Crystal  Space group  Case  Functional  Result
Sr3PBr3  I4132  at 300 K  r²SCAN+rVV10  phonon frequency at which cumulative κ$_{lat}$ reaches 50% of the total 25 1/cm; phonon frequency at which cumulative κ$_{lat}$ reaches 90% of the total 83 1/cm
triclinic MoVFeO$_{7}$  P$\bar{1}$  at 300 K  r²SCAN+U  phonon frequency at which cumulative κ$_{lat}$ reaches 50% of the total 81 1/cm
cubic Zr$_{6}$CoCl$_{15}$  Im$\bar{3}$m  at 300 K  DFT-r2SCAN  phonon frequency at which cumulative κ$_{lat}$ reaches 50% of the total 27 1/cm; phonon frequency at which cumulative κ$_{lat}$ reaches 90% of the total 153 1/cm
monoclinic NbLuO$_{4}$  C2/m  at 300 K  DFT-r2SCAN  phonon frequency at which cumulative κ$_{lat}$ reaches 50% of the total 75 1/cm; phonon frequency at which cumulative κ$_{lat}$ reaches 90% of the total 354 1/cm
tetragonal MoSc$_{2}$O$_{6}$  P4$_{2}$/mnm  at 300 K  DFT-r2SCAN  phonon frequency at which cumulative κ$_{lat}$ reaches 50% of the total 89 1/cm; phonon frequency at which cumulative κ$_{lat}$ reaches 90% of the total 242 1/cm
Yb3Ga5O12  Ia-3d  at 300 K  DFT-r2SCAN  phonon frequency at which cumulative κ$_{lat}$ reaches 50% of the total 45 1/cm; phonon frequency at which cumulative κ$_{lat}$ reaches 90% of the total 88 1/cm
rhombohedral RbInSe$_{2}$O$_{8}$  R$\bar{3}$  at 300 K  DFT-r2SCAN  phonon frequency at which cumulative κ$_{lat}$ reaches 90% of the total 176 1/cm
RbLi2Ga2(BO3)3  P2/c  at a temperature of 300 K  DFT-r2SCAN  phonon frequency at which cumulative κ$_{lat}$ reaches 50% of the total 62 1/cm; phonon frequency at which cumulative κ$_{lat}$ reaches 90% of the total 208 1/cm